Simulation summary

With HSE06, we obtain for Hf on Al's site next to Sc on Al's site in wurtzite AlN (P63mc) (charge -1, spin 1, about Cs symmetry, nucleus: Al with 4 N at 1.84 to 1.89 Å, 3.24 Å from the atom with the most spin, mean of 2 alike) a ²⁷Al quadrupolar coupling constant of 2.71 MHz, an EFG asymmetry parameter η of 0.80, an integrated spin magnetization in the atom's Voronoi volume of 0.011 electrons, a l = 0 projected spin population in the atom's PAW sphere of 0.003 electrons, a N_p↑ − N_p↓ in the atom's PAW sphere of 0.004 electrons and a N_d↑ − N_d↓ in the atom's PAW sphere of 0.001 electrons.
Calculations on Bi on Al's site in α-Al2O3 (R-3c) (charge +1, spin 1/2, about C3 symmetry, nucleus: Al with 6 O at 1.80 to 1.98 Å, 2.96 Å from the atom with the most spin, mean of 3 alike) with HSE06 yield a ²⁷Al quadrupolar coupling constant of -3.67 MHz, an EFG asymmetry parameter η of 0.32, an integrated spin magnetization in the atom's Voronoi volume of -0.002 electrons, a l = 0 projected spin population in the atom's PAW sphere of -0.001 electrons and a N_p↑ − N_p↓ in the atom's PAW sphere of -0.001 electrons.